Compound & Space group & System & Theory & Result \\
\hline
ordered Ga$_{0.2}$Al$_{0.8}$N & #82 & +3% uniaxial strain parallel to [110] & PET-OMat-S (machine-learned potential) & strain energy E$_s$ 7.888 meV per atom; uniaxial stress (tension positive) 7.794 GPa \\
BaCaCdSb$_2$ & #36 & +3% uniaxial strain parallel to [100] & PET-OMAD-S (machine-learned potential) & strain energy E$_s$ 5.012 meV per atom; uniaxial stress (tension positive) 1.674 GPa \\
Ge4Sn4S2Te5Se & P2/m & +3% biaxial strain in the (001) plane, other dimensions held & PET-OMAD-S (machine-learned potential) & strain energy E$_s$ 14.68 meV per atom; average in-plane normal stress (+ tensile, − compressive) 2.873 GPa \\
ScCoZn & #74 & under biaxial strain of +1% in the (100) plane & SevenNet-0 (machine-learned potential) & strain energy E$_s$ 1.287 meV per atom; average in-plane normal stress (+ tensile, − compressive) 1.377 GPa \\